crystal & space group & case & functional & computed direct band gap [eV] \\
\hline
TiSiC2 & P3m1 & - & rSCAN & 1.190 \\
PbZrO2Se & P4mm & -1% biaxial strain in the (100) plane & PBE0@PBE & 3.932 \\
silver fluoroborate (AgBF4) & Cmcm & - & PBE0@PBE & 6.248 \\
sodium octafluoroprotactinate (Na3PaF8) & I4/mmm & - & r²SCANh & 6.107 \\
ScGa5N6 & P3m1 & - & HSE06 hybrid DFT & 3.535 \\
InGaAl2P4 & R3m & -2% biaxial strain in the (0001) plane & HSE06 hybrid DFT & 2.365 \\
CdZn6O7 & Imm2 & - & DFT-LDA & 0.606 \\
HfSn2GeO8 & Pmmm & - & PBE0@PBE & 3.757 \\